r²SCAN predicts that Li2Al2SiS6 in Fdd2 has a heat of formation of -1.24 eV atom⁻¹.
r²SCAN predicts that the yttrium thorium hydride YThH₆ in Pm3̄, No. 200 has a heat of formation of -0.60 eV atom⁻¹.
HSE predicts that the copper zinc antimonide CuZnSb in F4̄3m, No. 216 has a heat of formation of 0.07 eV atom⁻¹.
r²SCAN predicts that the magnesium indium bromide MgIn₂Br₄ in Fd3̄m, No. 227 has a heat of formation of -1.09 eV atom⁻¹.
In experiments on BaI2 (Pnma), the formation enthalpy is -602 kJ/mol (298 K). r²SCAN predicts that BaI2 in Pmn21 has a heat of formation of -2.07 eV atom⁻¹.
Experimentally, Li3As (P63/mmc) has a formation enthalpy of -340 kJ/mol. HSE gives trilithium arsenide in P6₃/mmc, No. 194 a heat of formation of -0.80 eV atom⁻¹.
r2SCAN+rVV10 predicts that La2CdS4 in I-42d has a heat of formation of -1.97 eV atom⁻¹.
GGA-PBE gives Sc6IrSb2 in P-62m a heat of formation of -0.79 eV atom⁻¹.
r²SCAN predicts that the yttrium rhodium boride Y₃Rh₂B₁₄ in P2/m, No. 10 has a heat of formation of -0.55 eV atom⁻¹.
r2SCAN+rVV10 gives the sodium barium oxide Na₁₀Ba₂O₇ in P3̄m1, No. 164 a heat of formation of -1.69 eV atom⁻¹.
GGA-PBEsol predicts that the Li-Co-Al compound LiCoAl₂ in Fm3̄m, No. 225 has a heat of formation of -0.38 eV atom⁻¹.
r²SCAN predicts that the scandium thallium nitride Sc₂TlN in P6₃/mmc, No. 194 has a heat of formation of -1.27 eV atom⁻¹.
r2SCAN+rVV10 gives the cesium platinum germanide Cs₂PtGe in Cmcm, No. 63 a heat of formation of -0.33 eV atom⁻¹.
r²SCAN predicts that the scandium osmium telluride Sc₆OsTe₂ in P6̄2m, No. 189 has a heat of formation of -0.78 eV atom⁻¹.
r²SCAN predicts that Zr₃As₂Se in Immm, No. 71 has a heat of formation of -1.27 eV atom⁻¹.
r2SCAN+rVV10 gives Ba2Pt in P-3m1 a heat of formation of -0.67 eV atom⁻¹.